Calculated properties

Compound, Symmetry, Case, Theory, Remark, Result
bare Rh(111) surface, -, "band of the symmetric C-H stretch of CH3 bonded to Al and Rh (one mode per cell) at the reacting site after the step AlMe3 → AlMe2* + Me*, simulation cell of 1.0 nm²", rev-vdW-DF2, the product may have lower forms, mean bond distance of the stretching bonds 1.107 Å
O vacancy near the interface of SiO2 on the polar faces of 4H-SiC, -, "5.2 Å into the amorphous SiO2 from interface 1, the Si face, (0001), of 4H-SiC against SiO2, total charge 0, reaction: Si-Si + NH3 → Si-NH2 + H-Si", r2SCAN+rVV10, "one path at one site in one model; an end point may not be fully relaxed; more than one step, with one saddle converged; not checked against measurements", "back-reaction barrier, E_b,rev 2.30 eV"
ZnInGaO4, R3m, "interstitial boron atom, single-mode RTA at T = 300 K, ordered approximant, net defect charge +3 e, 1×10²⁶ defects/m³, e-ph scattering omitted", r2SCAN + T-matrix and Boltzmann transport, "this method missed its lab check on dopants that give free carriers; the defect's scattering is probably a little low; the real, disordered material conducts heat much less well", frequency up to which the spectral thermal conductivity integrates to 50% of κ_lat 1.2 THz; phonon mean-free-path threshold below which 50% of heat conduction occurs 290 nm
clean GaAs(110), -, "Ga atom (bonded to 3 C, and to As of the surface) of intact adsorbed GaMe3, adsorbate coverage of 0.74 per nm²", PBEsol ΔSCF on r2SCAN+rVV10 geometries, "not checked against measurements; at best metastable, as a reacted form is lower", Ga 2p3/2 binding energy shift relative to Ga bonded to 3 C in gas-phase trimethylgallium -2.16 eV
otherwise adsorbate-free Si(001)-(2×1), -, "reaction SiH2Cl* → SiH2* + Cl* (decomposition of an adsorbed fragment; the group's Cl moves to a surface Si atom that is three or more bonds from its site, and its Si atom bonds to a surface Si atom that is two bonds from its site) at the two atoms of one dimer (Si-SiH2Cl and Si-Cl), surface supercell of 2.36 nm²", transition-state theory on HSE06-D3(BJ)//r2SCAN+rVV10, "r2SCAN+rVV10 missed its lab check on barriers; a state with two lone dangling bonds may have a lower, spin-polarized form; the reference surface relaxed to a lower form", log10 of the rate constant in s⁻¹ at 400 °C 7.7; log10 of the rate constant in s⁻¹ at 600 °C 8.6; log10 of the rate constant in s⁻¹ at 800 °C 9.2
amorphous In-Ga-Zn oxide (In:Ga:Zn = 2:3:1), -, "Ga atom (bonded to 4 O; 3.75 Å from the defect) at an O vacancy (charge +2; the missing O was bonded to 2 Ga and 1 Zn; nearest metals Ga at 1.7 Å, Ga at 2.3 Å, Zn at 2.5 Å, Ga at 3.4 Å and Zn at 3.7 Å)", HSE06 on r2SCAN geometries, such values missed their lab check; a learned potential made the glass; includes a lasting rearrangement of the glass, C_Q(⁷¹Ga) 10.9 MHz
wurtzite ZnO, P63mc, "Cu on Zn's site next to N on O's site, charge 0, Cs symmetry, local vibrational mode: the only one, mainly a stretch of Cu-N", r2SCAN, "its lab check passed, but had no case like this; may lie within the host's longitudinal optical band", isotopic shift in harmonic frequency on replacing the defect's ¹⁴N with ¹⁵N -16.6 cm⁻¹
(0001) face of β-Si3N4 carrying 6.0 Si–H and 6.0 NH per nm², -, "etch step (*N)2(*NH)SiH + HF(g) + HF(g) → (*N)(*NH)SiHF + *NH + HF(g) (HF breaking the Si-N back bond (to *N), with a second HF as the proton's relay), in-plane cell area of 1.50 nm²", HSE06-D3(BJ)//r2SCAN+rVV10 with a ωB97M-V cluster correction, not checked against measurements, pre-reaction coadsorption energy of the two molecules (negative values indicate binding) -0.90 eV; reaction energy ΔE_r (free reactants → free products) 0.01 eV; energy change on forming the adsorbed products from the separated reactants -0.35 eV
"fluorinated α-Al2O3(0001), with 10.2 F per nm²", -, "reaction Al* + 3 F* + 3 CH3COOH(g) → Al vacancy + Al(CH3COO)3(g) + 3 HF(g) at a top Al atom (originally bonded to 3 F and 3 O), in a rebuilt form of the surface, 1.37 nm² cell", HSE06-D3(BJ)//r2SCAN+rVV10, "r2SCAN+rVV10 missed its lab check on which materials etch; the surface has many rebuilt forms, and lower ones may exist", net reaction energy per atom removed 4.15 eV
HCOOH* → HCOO* + H* on Cp-precovered Ru(0001) (1.9 Cp/nm²), -, A = 1.59 nm², rev-vdW-DF2, this method missed its lab check on clean surfaces' barriers, "forward activation barrier from the adsorbed reactant 0.12 eV; E_a of the reverse step, with the products adsorbed apart as the reference 1.50 eV"
"the aqueous cleavage of the Sn-O bond of Sn(OH)3-OZn(OH)(H2O)2 (a cluster model of an oxide of In, Ga, Zn or Sn, such as IGZO or ITO) by H3PO4", -, "3 further explicit waters, etchant at 1 mol/L, a path on which the metal first binds the new group", PBE0-D3(BJ)/SMD//B3LYP-D4, "this method missed its lab check; the change with temperature is unreliable; the metal has fewer neighbors than in many solids, so may react far more easily than its film; the metal may hold too few waters; ωB97M-V's barriers on metals are below measured ones; forms with a further bridge, which can be much lower, were left out", log10 of the per-bond transition state theory rate in s⁻¹ at 80 °C in 1 M etchant 6.1; log10 of the per-bond transition state theory rate in s⁻¹ at 160 °C in 1 M etchant 7.5
gaseous PhNO2, -, name: nitrobenzene, G0W0@ωB97X-D3(BJ)//ωB97X-D3(BJ), -, "ionisation energy of occupied level 1, counted from the highest, degenerate levels grouped 10.1 eV; ionisation energy of occupied level 2, counted from the highest, degenerate levels grouped 11.3 eV; ionisation energy of occupied level 3, counted from the highest, degenerate levels grouped 11.6 eV; ionisation energy of occupied level 4, counted from the highest, degenerate levels grouped 13.2 eV; ionisation energy of occupied level 5, counted from the highest, degenerate levels grouped 13.4 eV; ionisation energy of occupied level 6, counted from the highest, degenerate levels grouped 13.7 eV"